Computed values

| compound | case | functional | remark | result |
|---|---|---|---|---|
| amorphous InGaZnO4 | O atom (of a hydroxyl; neighbours Ga at 1.87 Å (which has 4 O), In at 2.21 Å (6 O); H at 0.991 Å; 0.99 Å from the defect) at interstitial H (charge +1; as a hydroxyl; nearest metals Ga at 2.4 Å, Ga at 2.5 Å, In at 2.5 Å, In at 2.6 Å and Zn at 3.3 Å) | r²SCAN ΔSCF | a learned potential made the glass; without the cell's charged background, about 0.2 eV higher per unit of positive charge | O 1s XPS binding energy shift vs. the mean over O atoms in the defect-free film 1.45 eV |
| silicon | Oᵢ-Al_Si pair, charge +1, atom: O with 1 Al at 1.79 Å and 2 Si at 1.81 Å, part of the defect | PBEsol ΔSCF on r²SCAN geometries | such values missed their lab check; one k-point can split like atoms by about 0.3 eV | O 1s XPS chemical shift vs. interstitial O (q = 0) 1.44 eV |
| amorphous SiO₂ with 4.1 OH groups/nm² | O atom (in a molecule with no bond to the surface; bonded to C; accepting 2 H bonds from O) of intact adsorbed butanal, coverage 0.69 per nm² | PBEsol ΔSCF on r²SCAN+rVV10 geometries | not checked against measurements; one small patch, and a learned potential made the glass; the surface is metastable, as it has a lower form; at best metastable, as a reacted form is lower | core-level O 1s binding-energy shift (relative to O bonded to C in gaseous butanal) 0.40 eV |
| SiO2 on Si(001) under 1.5% biaxial tension | O atom (bonded to 1 H at 0.96 Å and 1 Si at 1.61 Å with an angle of 121°; 5.3 Å into the amorphous SiO2 from the interface) in a stack | HSE06 ΔSCF | atoms' shifts narrowly missed their lab check; one small model of the interface | core-level shift (CLS) of O 1s from its mean binding energy at interior sites of the amorphous SiO₂ -0.27 eV |
| Al₂O₃/cation-terminated In₀.₅Ga₀.₅As(001) | O atom (bonded to 3 Al at 1.78 to 1.91 Å; 2.8 Å from the defect's centre; 4.1 Å into the amorphous Al2O3 from the interface) at an O vacancy (charge +2; 5.8 Å into the amorphous Al2O3 from the interface) in a stack | r²SCAN ΔSCF on HSE06 geometries | atoms' shifts narrowly missed their lab check; one small model of the interface; the alloy is an ordered stand-in; atoms move off their sites | defect-induced shift in the O 1s binding energy of the same atom 0.20 eV |
| Hf₀.₅Zr₀.₅O₂ (orthorhombic) between two W(001) contacts | O atom (bonded to 2 Hf at 2.10 to 2.14 Å and 2 W at 2.17 Å; 1.5 Å into the orthorhombic Hf0.5Zr0.5O2 from the electrode's outer plane that the polarization points towards) in a stack | PBEsol ΔSCF on r²SCAN geometries | atoms' shifts narrowly missed their lab check; one small model of the interface; the shift's zero is unsure by a few tenths of an eV | O 1s BE shift (vs. mean line in orthorhombic Hf₀.₅Zr₀.₅O₂, 3–5.5 Å from the metal) 0.22 eV; initial-state part of the O 1s shift (relative to the mean line 3 to 5.5 Å from the metal in the orthorhombic Hf0.5Zr0.5O2) 0.70 eV; final-state (screening) part of the O 1s shift (relative to the mean line 3 to 5.5 Å from the metal in the orthorhombic Hf0.5Zr0.5O2) -0.48 eV |
| amorphous indium gallium zinc oxide with an atomic ratio of In:Ga:Zn = 2:1:3 | O atom (neighbours Zn at 1.92 Å (which has 4 O), Zn at 1.94 Å (4 O), Ga at 1.95 Å (5 O), Zn at 2.05 Å (5 O); 2.42 Å from the defect) at interstitial H (charge -1; as H on metal; nearest metals Ga at 1.6 Å, Ga at 2.0 Å, Zn at 2.6 Å, Zn at 3.1 Å and In at 3.3 Å) | LAK ΔSCF on r²SCAN geometries | not checked against measurements; a learned potential made the glass; usually not the lowest form at this charge; without the cell's charged background, about 0.2 eV higher per unit of positive charge | O 1s XPS binding energy shift vs. the mean over O atoms in the defect-free film -0.25 eV |
| amorphous HfO2 between Ti3AlC(001) electrodes | O atom (bonded to 2 Hf at 2.00 to 2.03 Å and 1 Ti at 2.00 Å; 2.8 Å from the defect's centre; 2.0 Å into the amorphous HfO2 from the electrode's outer plane) at an O vacancy (1.8 Å into the amorphous HfO2 from the electrode's outer plane) in a stack | PBEsol ΔSCF on r²SCAN geometries | atoms' shifts narrowly missed their lab check; one small model of the interface; the stack's own moments are left out; the shift's zero is unsure by a few tenths of an eV | O 1s core-level shift (CLS) referenced to the average binding energy 3 to 5.5 Å from the metal in amorphous HfO₂ with the defect absent -0.51 eV; initial-state binding-energy shift ΔE_init of O 1s w.r.t. the site average in pristine a-HfO₂ at a distance of 3 to 5.5 Å from the metal -0.12 eV; O 1s ΔBE, final-state part (ref. mean line 3–5.5 Å from the metal in defect-free a-HfO₂) -0.39 eV |
| a-HfO₂/ML-WSe₂ | O atom (bonded to 2 Hf at 1.98 to 2.00 Å with an angle of 103°; 0.0 Å from the defect's centre; 1.6 Å into the amorphous HfO2 from the interface) at an O dangling bond (backed by two Hf) (charge -1; 1.6 Å into the amorphous HfO2 from the interface) in a stack | PBEsol ΔSCF on HSE06+D3(BJ) geometries | atoms' shifts narrowly missed their lab check; one small model of the interface | defect-induced shift in the O 1s binding energy of the same atom -2.60 eV; O 1s chemical shift due to initial-state effects, relative to the same atom in the defect-free system -1.81 eV; final-state contribution to the O 1s core-level shift relative to the same atom without the defect -0.79 eV |
| bilayer of a-HfO₂ on top of a-InGa₃Zn₂O₈ | O atom (bonded to 2 Ga at 1.79 to 2.01 Å and 1 In at 2.14 Å; 3.7 Å from the defect's centre; 2.4 Å into the amorphous InGa3Zn2O8 from the interface) at an O vacancy (charge 0; 4.1 Å into the amorphous InGa3Zn2O8 from the interface) in a stack | r²SCAN ΔSCF on HSE06 geometries | atoms' shifts narrowly missed their lab check; one small model of the interface; includes a wider rearrangement of the stack | oxygen 1s binding energy minus its average over the interior of the amorphous InGa₃Zn₂O₈ lacking the defect -0.87 eV |
| α-alumina | V_O-Cl_O pair, charge +1, atom: O with 3 Al at 1.80 to 1.90 Å, 2.7 Å from the defect | PBEsol ΔSCF on r²SCAN geometries | such values missed their lab check | change in oxygen 1s binding energy from its perfect-crystal value -0.33 eV |
| bilayer of a-Al₂O₃ on top of a-In₃GaZn₂O₈ | O atom (bonded to 1 H at 1.00 Å and 2 Al at 1.80 to 1.83 Å; bonded to the added H; 2.0 Å into the amorphous Al2O3 from the interface) at an O vacancy with added 2 H (charge +4; 0.3 Å into the amorphous In3GaZn2O8 from the interface) in a stack | r²SCAN ΔSCF on HSE06 geometries | atoms' shifts narrowly missed their lab check; one small model of the interface; includes a wider rearrangement of the stack; the passivant doesn't stay bonded at the defect; a lower structure may be missing | defect-induced shift in the O 1s binding energy of the same atom 3.52 eV |